First-principles data

crystal	case	functional	remark	quadrupole coupling C_Q of ¹⁷O [MHz]
low-density a-InGaZnO₄ (ρ = 5.53 g/cm³)	O atom (bonded to 2 In and 3 Zn; to 1 In and 3 Zn without the defect; 3.14 Å from the defect) at interstitial H (charge -1; as H on metal; nearest metals Zn at 1.6 Å, Ga at 2.0 Å, Zn at 3.0 Å, Zn at 3.1 Å and In at 3.2 Å)	HSE06 on r2SCAN geometries	such values missed their lab check; a learned potential made the glass; usually not the lowest form at this charge	3.67